Crystal  Space group  Functional  Remark  Energy of mixing from ZnIn2Se4 and ZnGa2Se4 in the I-42m structure [meV/atom]
ZnInGaSe4  I-4  PBEsol+D3  doubtful: it includes the strain energy of another functional's geometry  -1.349